Within PBE, Ir3Cu3Al2 (R-3m, #166) is found to have an atomic volume of 14 Å^3/atom.
CuZr (Cm, #8) was studied in PBEsol, where its formation energy from the elements equals -0.2 eV/atom.
Within PET-MAD-S 1.6 (machine-learned potential), CsRbGe2I6 (Pm, #6) is found to have a bulk modulus of 8 GPa.
Within PBEsol, LaNi2Zn (P63/mmc, #194) (-2.4% (0001) biaxial strain) is found to have a strain component in the direction normal to (0001) of 2.322 %.